At the PBEsol level, the band of the O-H stretch of weakly hydrogen-bonded OH bonded to Si (the higher in wavenumber of 2 such; 2 modes per cell) at the reacting site before the step O-H* + BCl3 → O-BCl2* + HCl on α-cristobalite SiO2(101) with 4.9 single silanols per nm² (1.6 nm² cell) shows a mean length of the stretching bonds of 0.979 Å. At the level of a mean-field microkinetic model on r2SCAN+rVV10//rev-vdW-DF2 (worse than guessing on published processes), rhodium thermal ALD on Rh(211), metal precursor [RhCl(CO)2]2, co-reactant H2O (doses: 10 Pa for 2 s then 100 Pa for 10 s, with 5 s purges) (remark: this model missed its lab check; every site acts as a step edge in the model; the model has no sink for the precursor's carbon, so any that stays limits growth; the slab's lower magnetic state isn't used; unlimited, CVD-like growth from an endless supply of gas) shows a net Rh growth per cycle (300 °C) of 14 atoms/nm² and a net Rh growth per cycle (400 °C) of 370 atoms/nm².